{"compound": "Co2SSb2O", "space_group": "Pm", "system": "+0.75% biaxial strain in the (010) plane", "method": "PBE", "remark": "doubtful", "DOS near EF (about ±0.2 eV) [states/eV per atom]": 0.240}
{"compound": "Sn₂Ni₂La", "space_group": "I4/mmm", "system": "at 4 gigapascals", "method": "LDA", "DOS near EF (about ±0.2 eV) [states/eV per atom]": 0.761}
{"compound": "Sn₂HfTe₃S₂Se", "system": "two-dimensional (2D) nanosheet", "method": "PBE", "DOS near EF (about ±0.2 eV) [states/eV per atom]": 0.222}
{"compound": "MoW", "space_group": "Pmm2", "system": "+2.4% [010] uniaxial strain", "method": "rev-vdW-DF2", "DOS near EF (about ±0.2 eV) [states/eV per atom]": 0.534}
{"compound": "delta-SnAu", "space_group": "P6₃/mmc", "method": "PBEsol", "DOS near EF (about ±0.2 eV) [states/eV per atom]": 0.334, "average band velocity magnitude at EF [10⁵ m/s]": 11.29}
{"compound": "CuPt₃", "space_group": "Pmmm", "system": "+1.2% [001] uniaxial strain", "method": "SCAN", "DOS near EF (about ±0.2 eV) [states/eV per atom]": 1.297, "average band velocity magnitude at EF [10⁵ m/s]": 2.893}
{"compound": "MgC₆", "space_group": "P6/mmm", "method": "LDA", "DOS near EF (about ±0.2 eV) [states/eV per atom]": 0.089}
{"compound": "WO₂Cl", "space_group": "P4/mmm", "method": "PBE+U", "DOS near EF (about ±0.2 eV) [states/eV per atom]": 0.323, "average band velocity magnitude at EF [10⁵ m/s]": 6.071}
{"compound": "Fe2CoPt", "space_group": "Cmcm", "system": "+4.5% shear strain between [010] and [100]", "method": "r2SCAN", "DOS near EF (about ±0.2 eV) [states/eV per atom]": 0.626, "spin polarization P close to the Fermi level [%]": -59.38, "maximum local spin moment [Bohr magnetons]": 3.013}
{"compound": "Bi₄Au", "space_group": "Ccce", "method": "r2SCAN", "DOS near EF (about ±0.2 eV) [states/eV per atom]": 0.362}
{"compound": "nickel(II) selenide", "space_group": "P4/nmm", "system": "at the lattice parameters of CuSe", "method": "rev-vdW-DF2", "DOS near EF (about ±0.2 eV) [states/eV per atom]": 1.439, "average band velocity magnitude at EF [10⁵ m/s]": 2.711}
{"compound": "Al₃AuLa", "space_group": "I4mm", "system": "at 6 gigapascals", "method": "LDA", "DOS near EF (about ±0.2 eV) [states/eV per atom]": 0.238}
{"compound": "rock-salt TiC", "space_group": "Fm-3m", "method": "PBEsol", "DOS near EF (about ±0.2 eV) [states/eV per atom]": 0.150, "average band velocity magnitude at EF [10⁵ m/s]": 5.642, "shear modulus (VRH average) [GPa]": 188.0, "VRH-averaged elastic modulus E [GPa]": 456.7, "c11 [GPa]": 555.5, "c12 [GPa]": 122.1, "measured": "shear modulus 186 GPa (face centered cubic), Young's modulus 470 GPa (fcc), C11 500 GPa (cubic, single crystal, 298 K), C12 113 GPa (NaCl structure)"}
{"compound": "Cu₃Rh", "space_group": "Cmmm", "method": "PBE", "DOS near EF (about ±0.2 eV) [states/eV per atom]": 0.751, "average band velocity magnitude at EF [10⁵ m/s]": 3.769}
{"compound": "B2 nickel monosilicide", "space_group": "Pm3̄m", "method": "PBEsol", "DOS near EF (about ±0.2 eV) [states/eV per atom]": 0.286, "average band velocity magnitude at EF [10⁵ m/s]": 6.875}
{"compound": "TiHfCN", "space_group": "P3m1", "method": "PBE+SOC", "DOS near EF (about ±0.2 eV) [states/eV per atom]": 0.402, "average band velocity magnitude at EF [10⁵ m/s]": 3.990}